{"compound": "C4H3BrN2", "space_group": "P21/c", "method": "r2SCAN+D3(BJ)", "electron effective mass [mₑ]": 4.02}
{"compound": "monoclinic Ba1 Rb2 Se4 Sn2", "space_group": "C2/m, monoclinic", "method": "DFT (PBEsol)", "electron effective mass [mₑ]": 0.29}
{"compound": "orthorhombic Cu2 K2 S1 Te1", "space_group": "Amm2, orthorhombic", "system": "on the lattice of Rb2Cu2STe", "method": "HSE06 hybrid DFT", "electron effective mass [mₑ]": 0.40}
{"compound": "rhombohedral Ga2 Ge1 O6 Zn1", "space_group": "R3, rhombohedral", "method": "TASK", "electron effective mass [mₑ]": 0.28}
{"compound": "NbSeSH", "space_group": "R3m", "system": "-1.5% uniaxial strain along [11-20]", "method": "AM05", "remark": "doubtful", "electron effective mass [mₑ]": 0.66}
{"compound": "monoclinic Mg1 Na4 Se6 Si2", "space_group": "C2, monoclinic", "system": "-3% uniaxial strain along [100]", "method": "HSE06 hybrid DFT", "remark": "doubtful", "electron effective mass [mₑ]": 0.71}
{"compound": "orthorhombic Ba1 Se1 Sr3 Te3", "space_group": "Amm2, orthorhombic", "system": "+2% biaxial strain in the (010) plane", "method": "mTASK", "remark": "doubtful", "electron effective mass [mₑ]": 0.39}
{"compound": "KNbO3", "space_group": "Pm-3m", "method": "LAK", "remark": "doubtful", "electron effective mass [mₑ]": 0.44}